DFT results

Crystal & Space group & Case & Method & Remark & Defect density threshold for 10% suppression of κ_ph at T = 300 K [cm⁻³] & Defect density threshold for 50% suppression of κ_ph at T = 300 K [cm⁻³] \\
\hline
sphalerite zinc selenide & - & Ge incorporated on the Zn sublattice, neutral charge state & HSE06 (partly with r2SCAN force constants) + T-matrix and Boltzmann transport & the same calculation in r2SCAN missed its lab check; from a small supercell, whose images affect the defect strongly & 6e+18 & 1.6e+20 \\
diamond cubic Si & Fd-3m & I on Si's site, charge +2, 1 unpaired electron, no free-carrier scattering & r2SCAN + T-matrix and Boltzmann transport & this method missed its lab check on dopants that give free carriers; leaves out scattering by the defect's spin or reorientation & 1.7e+18 & 3.6e+19 \\